Calculations on a neutral N interstitial in In3N2P (P1) (24-atom cell) with DFT (PBEsol) (remark: doubtful: the moment doesn't fit the electron count, so bands are partly filled on this k-mesh) yield a net spin magnetization integrated over the cell of 1.222 μB and a highest spin magnetic moment among all atomic sites of 0.255 μB.